Within a collision-limit estimate on r2SCAN-D4//PBE0-D3(BJ), the gas-phase reaction AlH3(C2H4) → AlH3 + C2H4 (remark: not checked against measurements) is found to have an upper limit of log10 k∞ (k∞ in s⁻¹) at 200 °C of 10.4, an upper limit of log10 k∞ (k∞ in s⁻¹) at 300 °C of 11.4 and an upper limit of log10 k∞ (k∞ in s⁻¹) at 400 °C of 12.0.
Within a collision-limit estimate on ωB97M-V//PBE0-D3(BJ), the gas-phase reaction MgCpMe → MgCp + Me (remark: not checked against measurements) is found to have an upper limit of log10 k∞ (k∞ in s⁻¹) at 200 °C of -13.6, an upper limit of log10 k∞ (k∞ in s⁻¹) at 300 °C of -8.1 and an upper limit of log10 k∞ (k∞ in s⁻¹) at 400 °C of -4.3.
Within a collision-limit estimate on ωB97M(2)//PBE0-D3(BJ), the gas-phase reaction Cr(acac)3 → Cr(acac)2 + acac (acac: acetylacetonato) (remark: not checked against measurements) is found to have an upper limit of log10 k∞ (k∞ in s⁻¹) at 200 °C of -15.0, an upper limit of log10 k∞ (k∞ in s⁻¹) at 300 °C of -8.6 and an upper limit of log10 k∞ (k∞ in s⁻¹) at 400 °C of -4.1.
Within a collision-limit estimate on CCSD(T)//PBE0-D3(BJ), the gas-phase reaction AuBr → Au + Br (remark: not checked against measurements) is found to have an upper limit of log10 k∞ (k∞ in s⁻¹) at 200 °C of -13.2, an upper limit of log10 k∞ (k∞ in s⁻¹) at 300 °C of -8.4 and an upper limit of log10 k∞ (k∞ in s⁻¹) at 400 °C of -5.0.
the gas-phase reaction SiMe3(NC4H8) → SiMe2(NC4H8) + Me (NC4H8: pyrrolidino) was studied in a collision-limit estimate on PBE0-D3(BJ) (remark: not checked against measurements), where its upper limit of log10 k∞ (k∞ in s⁻¹) at 200 °C equals -21.6, its upper limit of log10 k∞ (k∞ in s⁻¹) at 300 °C equals -14.6 and its upper limit of log10 k∞ (k∞ in s⁻¹) at 400 °C equals -9.7.
Within a collision-limit estimate on ωB97M(2)//PBE0-D3(BJ), the gas-phase reaction Ga(MeCp)3 → Ga(MeCp)2 + MeCp (remark: not checked against measurements) is found to have an upper limit of log10 k∞ (k∞ in s⁻¹) at 200 °C of -6.8, an upper limit of log10 k∞ (k∞ in s⁻¹) at 300 °C of -1.9 and an upper limit of log10 k∞ (k∞ in s⁻¹) at 400 °C of 1.6.
the gas-phase reaction GeH3Ph → GeH3 + Ph was studied in a collision-limit estimate on PBE0-D3(BJ) (remark: not checked against measurements), where its upper limit of log10 k∞ (k∞ in s⁻¹) at 200 °C equals -21.0, its upper limit of log10 k∞ (k∞ in s⁻¹) at 300 °C equals -14.2 and its upper limit of log10 k∞ (k∞ in s⁻¹) at 400 °C equals -9.4.
Within a collision-limit estimate on PBE0-D3(BJ), the gas-phase reaction AsH2(OMe) → AsH2 + OMe (remark: not checked against measurements) is found to have an upper limit of log10 k∞ (k∞ in s⁻¹) at 200 °C of -10.4, an upper limit of log10 k∞ (k∞ in s⁻¹) at 300 °C of -5.4 and an upper limit of log10 k∞ (k∞ in s⁻¹) at 400 °C of -1.9.
Within a collision-limit estimate on CCSD(T)//PBE0-D3(BJ), the gas-phase reaction ZnH(NiPr2) → ZnH + NiPr2 (remark: not checked against measurements) is found to have an upper limit of log10 k∞ (k∞ in s⁻¹) at 200 °C of -18.2, an upper limit of log10 k∞ (k∞ in s⁻¹) at 300 °C of -11.9 and an upper limit of log10 k∞ (k∞ in s⁻¹) at 400 °C of -7.4.
Within a collision-limit estimate on r2SCAN-D4//PBE0-D3(BJ), the gas-phase reaction GaMe2(NHMe) → GaMe2 + NHMe (remark: not checked against measurements) is found to have an upper limit of log10 k∞ (k∞ in s⁻¹) at 200 °C of -18.1, an upper limit of log10 k∞ (k∞ in s⁻¹) at 300 °C of -11.6 and an upper limit of log10 k∞ (k∞ in s⁻¹) at 400 °C of -7.1.
the gas-phase reaction Hf(iPr)(NMe2)3 → Hf(NMe2)3 + iPr was studied in a collision-limit estimate on ωB97M(2)//PBE0-D3(BJ) (remark: not checked against measurements), where its upper limit of log10 k∞ (k∞ in s⁻¹) at 200 °C equals -13.1, its upper limit of log10 k∞ (k∞ in s⁻¹) at 300 °C equals -7.4 and its upper limit of log10 k∞ (k∞ in s⁻¹) at 400 °C equals -3.4.
the gas-phase reaction HfF3Cl → HfF2Cl + F was studied in a collision-limit estimate on r2SCAN-D4//PBE0-D3(BJ) (remark: not checked against measurements), where its upper limit of log10 k∞ (k∞ in s⁻¹) at 200 °C equals -55.5, its upper limit of log10 k∞ (k∞ in s⁻¹) at 300 °C equals -42.8 and its upper limit of log10 k∞ (k∞ in s⁻¹) at 400 °C equals -33.9.
Within a collision-limit estimate on ωB97M-V//PBE0-D3(BJ), the gas-phase reaction GaCl → Ga + Cl (remark: not checked against measurements) is found to have an upper limit of log10 k∞ (k∞ in s⁻¹) at 200 °C of -36.1, an upper limit of log10 k∞ (k∞ in s⁻¹) at 300 °C of -27.2 and an upper limit of log10 k∞ (k∞ in s⁻¹) at 400 °C of -20.9.
the gas-phase reaction BMe3(NH3) → BMe3 + NH3 was studied in a collision-limit estimate on CCSD(T)//PBE0-D3(BJ) (remark: not checked against measurements), where its upper limit of log10 k∞ (k∞ in s⁻¹) at 200 °C equals 12.3.
the gas-phase reaction TeH(OH) → TeH + OH was studied in a collision-limit estimate on ωB97M(2)//PBE0-D3(BJ) (remark: not checked against measurements; spin-orbit coupling is treated only roughly), where its upper limit of log10 k∞ (k∞ in s⁻¹) at 200 °C equals -11.5, its upper limit of log10 k∞ (k∞ in s⁻¹) at 300 °C equals -6.6 and its upper limit of log10 k∞ (k∞ in s⁻¹) at 400 °C equals -3.2.
the gas-phase reaction [Mg(Me-amd)2]2 → 2 Mg(Me-amd)2 (Me-amd: N,N'-dimethylacetamidinato) was studied in a collision-limit estimate on ωB97M-V//PBE0-D3(BJ) (remark: not checked against measurements), where its upper limit of log10 k∞ (k∞ in s⁻¹) at 200 °C equals 5.8, its upper limit of log10 k∞ (k∞ in s⁻¹) at 300 °C equals 8.4 and its upper limit of log10 k∞ (k∞ in s⁻¹) at 400 °C equals 10.2.
the gas-phase reaction Fe(iPr-fmd)2 → Fe(iPr-fmd) + iPr-fmd (iPr-fmd: N,N'-diisopropylformamidinato) was studied in a collision-limit estimate on PBE0-D3(BJ) (remark: not checked against measurements; a ground state's spin is unsure), where its upper limit of log10 k∞ (k∞ in s⁻¹) at 200 °C equals -26.9, its upper limit of log10 k∞ (k∞ in s⁻¹) at 300 °C equals -18.5 and its upper limit of log10 k∞ (k∞ in s⁻¹) at 400 °C equals -12.7.
Within a collision-limit estimate on CCSD(T)//PBE0-D3(BJ), the gas-phase reaction TiF(OH)3 → Ti(OH)3 + F (remark: not checked against measurements) is found to have an upper limit of log10 k∞ (k∞ in s⁻¹) at 200 °C of -44.5, an upper limit of log10 k∞ (k∞ in s⁻¹) at 300 °C of -33.8 and an upper limit of log10 k∞ (k∞ in s⁻¹) at 400 °C of -26.2.
the gas-phase reaction AlMe2 → AlMe + Me was studied in a collision-limit estimate on ωB97M(2)//PBE0-D3(BJ) (remark: not checked against measurements), where its upper limit of log10 k∞ (k∞ in s⁻¹) at 200 °C equals -3.4, its upper limit of log10 k∞ (k∞ in s⁻¹) at 300 °C equals 0.1 and its upper limit of log10 k∞ (k∞ in s⁻¹) at 400 °C equals 2.6.
the gas-phase reaction PCl2I → PCl2 + I was studied in a collision-limit estimate on CCSD(T)//PBE0-D3(BJ) (remark: not checked against measurements), where its upper limit of log10 k∞ (k∞ in s⁻¹) at 200 °C equals -3.9, its upper limit of log10 k∞ (k∞ in s⁻¹) at 300 °C equals -0.4 and its upper limit of log10 k∞ (k∞ in s⁻¹) at 400 °C equals 2.0.
the gas-phase reaction YCl3(CO) → YCl3 + CO was studied in a collision-limit estimate on ωB97M(2)//PBE0-D3(BJ) (remark: not checked against measurements), where its upper limit of log10 k∞ (k∞ in s⁻¹) at 200 °C equals 10.0, its upper limit of log10 k∞ (k∞ in s⁻¹) at 300 °C equals 11.2 and its upper limit of log10 k∞ (k∞ in s⁻¹) at 400 °C equals 12.0.
Within a collision-limit estimate on ωB97M(2)//PBE0-D3(BJ), the gas-phase reaction Mo(PF3)3 → Mo(PF3)2 + PF3 (remark: not checked against measurements; a ground state's spin is unsure) is found to have an upper limit of log10 k∞ (k∞ in s⁻¹) at 200 °C of -8.9, an upper limit of log10 k∞ (k∞ in s⁻¹) at 300 °C of -3.7 and an upper limit of log10 k∞ (k∞ in s⁻¹) at 400 °C of -0.1.
the gas-phase reaction AlMeCl2(thf) → AlMeCl2 + THF (thf: tetrahydrofuran) was studied in a collision-limit estimate on PBE0-D3(BJ) (remark: not checked against measurements), where its upper limit of log10 k∞ (k∞ in s⁻¹) at 200 °C equals 4.7, its upper limit of log10 k∞ (k∞ in s⁻¹) at 300 °C equals 7.1 and its upper limit of log10 k∞ (k∞ in s⁻¹) at 400 °C equals 8.8.
Within a collision-limit estimate on ωB97M(2)//PBE0-D3(BJ), the gas-phase reaction WF5(NEt2) → WF5 + NEt2 (remark: not checked against measurements) is found to have an upper limit of log10 k∞ (k∞ in s⁻¹) at 200 °C of -14.1, an upper limit of log10 k∞ (k∞ in s⁻¹) at 300 °C of -8.0 and an upper limit of log10 k∞ (k∞ in s⁻¹) at 400 °C of -3.8.
Within a collision-limit estimate on PBE0-D3(BJ), the gas-phase reaction Sn(allyl)2 → Sn(allyl) + allyl (remark: not checked against measurements) is found to have an upper limit of log10 k∞ (k∞ in s⁻¹) at 200 °C of 0.1, an upper limit of log10 k∞ (k∞ in s⁻¹) at 300 °C of 3.4 and an upper limit of log10 k∞ (k∞ in s⁻¹) at 400 °C of 5.7.
Within a collision-limit estimate on r2SCAN-D4//PBE0-D3(BJ), the gas-phase reaction CuCl(OH2) → CuCl + H2O (remark: not checked against measurements) is found to have an upper limit of log10 k∞ (k∞ in s⁻¹) at 200 °C of 2.1, an upper limit of log10 k∞ (k∞ in s⁻¹) at 300 °C of 4.6 and an upper limit of log10 k∞ (k∞ in s⁻¹) at 400 °C of 6.3.
Within a collision-limit estimate on CCSD(T)//PBE0-D3(BJ), the gas-phase reaction La(NHMe)3 → La(NHMe)2 + NHMe (remark: not checked against measurements) is found to have an upper limit of log10 k∞ (k∞ in s⁻¹) at 200 °C of -19.7, an upper limit of log10 k∞ (k∞ in s⁻¹) at 300 °C of -12.8 and an upper limit of log10 k∞ (k∞ in s⁻¹) at 400 °C of -8.1.
Within a collision-limit estimate on ωB97M-V//PBE0-D3(BJ), the gas-phase reaction ReI2 → ReI + I (remark: not checked against measurements; a ground state's spin is unsure) is found to have an upper limit of log10 k∞ (k∞ in s⁻¹) at 200 °C of -18.3, an upper limit of log10 k∞ (k∞ in s⁻¹) at 300 °C of -12.2 and an upper limit of log10 k∞ (k∞ in s⁻¹) at 400 °C of -7.9.
Within a collision-limit estimate on r2SCAN-D4//PBE0-D3(BJ), the gas-phase reaction Si(OMe)3(OSiH3) → Si(OMe)3 + OSiH3 (remark: not checked against measurements) is found to have an upper limit of log10 k∞ (k∞ in s⁻¹) at 200 °C of -42.7, an upper limit of log10 k∞ (k∞ in s⁻¹) at 300 °C of -31.9 and an upper limit of log10 k∞ (k∞ in s⁻¹) at 400 °C of -24.3.
the gas-phase reaction AlCl3(PMe3) → AlCl3 + PMe3 was studied in a collision-limit estimate on r2SCAN-D4//PBE0-D3(BJ) (remark: not checked against measurements), where its upper limit of log10 k∞ (k∞ in s⁻¹) at 200 °C equals 0.9, its upper limit of log10 k∞ (k∞ in s⁻¹) at 300 °C equals 4.0 and its upper limit of log10 k∞ (k∞ in s⁻¹) at 400 °C equals 6.1.
Within a collision-limit estimate on ωB97M(2)//PBE0-D3(BJ), the gas-phase reaction IrCp(CO)(PF3) → IrCp(CO) + PF3 (remark: not checked against measurements; a ground state's spin is unsure) is found to have an upper limit of log10 k∞ (k∞ in s⁻¹) at 200 °C of -14.0, an upper limit of log10 k∞ (k∞ in s⁻¹) at 300 °C of -8.1 and an upper limit of log10 k∞ (k∞ in s⁻¹) at 400 °C of -4.0.
Within a collision-limit estimate on PBE0-D3(BJ), the gas-phase reaction [Y(SH)3]2 → 2 Y(SH)3 (remark: not checked against measurements) is found to have an upper limit of log10 k∞ (k∞ in s⁻¹) at 200 °C of -10.0, an upper limit of log10 k∞ (k∞ in s⁻¹) at 300 °C of -4.7 and an upper limit of log10 k∞ (k∞ in s⁻¹) at 400 °C of -1.1.